DFT results

formula & case & theory & remark & reaction energy (final less initial state) [eV] \\
\hline
unsaturated bond on a C atom bonded to three Si atoms, close to the interface of Al$_{2}$O$_{3}$ on 4H-SiC(0001) & 0.9 Å into the 4H-SiC from interface 2, the C face, (000-1), of 4H-SiC against Al2O3, total charge +1, reaction: among the atoms of C-H + H on an anion, a step that breaks C-H, C-Al, O-Al and O-H and forms C-H, C-H, O-Al, Al-O, O-Al, Al-H and Al-O & HISS & one path at one site in one model; not checked against measurements & 0.99 \\
V_O near the amorphous-Al$_{2}$O$_{3}$/ZnO(11$\bar{2}$0) interface & 2.3 Å into the ZnO from interface 1, total charge 0, reaction: the O vacancy + H2 → 2 H on its cations & HISS & one path at one site in one model; not checked against measurements & -1.39 \\